beta-silicon carbide, Mg dopant on a Si site, 3C polytype, charge 0, spin 1, about C3v symmetry, nucleus: Si with 4 C at 1.86 to 1.89 Å, 1.86 Å from the atom with the most spin, mean of 6 alike by hybrid DFT (HSE06) (remark: the isotropic part lacks core polarization) → isotropic hyperfine interaction with the ²⁹Si nucleus 11.0 MHz, axial spin-dipolar term b of the ²⁹Si A-tensor (A∥ = a_iso + 2b) -0.59 MHz